First-principles data

a-InGaZnO4 (low density, 5.24 g/cc), Zn atom (bonded to 5 O; 3.95 Å from the defect) at an O vacancy holding one H (charge -1; as H on metal; the missing O was bonded to 2 In, 1 Ga and 1 Zn; nearest metals Zn at 1.8 Å, Ga at 1.9 Å, In at 2.0 Å, In at 2.6 Å and In at 3.8 Å) / HSE06 on r2SCAN geometries (remark: such values missed their lab check; a learned potential made the glass; it may ionize in a larger cell; metals trap two of the electrons, and in HSE06 such forms are almost never as stable as charge +1) / ⁶⁷Zn quadrupole coupling constant (C_Q): 8.8 MHz